First-principles data

1. ScC (Pnma, No. 62): r²SCAN electronic density of states at the Fermi level N(EF) 0.27 per eV per atom